DFT results

Dy2O3 [Ia-3], Au on Dy's site, on the 24d site with 6 O neighbours at a mean 2.28 Å
functional: DFT-r2SCAN
remark: the spin is unsure
number of unpaired spins in the +2 charge state (4f electrons not counted): 0.0
number of unpaired spins in the +1 charge state (4f electrons not counted): 1
number of unpaired spins in the 0 charge state (4f electrons not counted): 0.0
number of unpaired spins in the -2 charge state (4f electrons not counted): 0.0
number of unpaired spins in the -4 charge state (4f electrons not counted): 0.0

ScAl7N8 [Cm], Er on Sc's site, an ordered alloy
functional: DFT-r2SCAN
number of unpaired spins in the +1 charge state (4f electrons not counted): 1
number of unpaired spins in the 0 charge state (4f electrons not counted): 0.0